Within r²SCAN, spinel MgSc<sub>2</sub>Se<sub>4</sub> in Fd-3m is found to have a shear elastic modulus of 24 GPa and a Young's modulus (Y) of 63 GPa.